Simulation summary

With r2SCAN, we obtain for A15 V₃Ge(100) (outermost layer V₂Ge, subsurface V and, on the other side, outermost layer V, subsurface V₂Ge) a mean surface energy of 2.28 J/m² and a mean tensile surface stress averaged over directions of 2.5 N/m.

Calculations on V₂P₄S₁₃ (space group P1̄) with r2SCAN+rVV10 yield an exfoliation energy of 11.9 meV/Å², an exfoliation energy of 48 meV/atom, a layer ionisation energy of 5.81 eV and a layer electron affinity of 4.92 eV.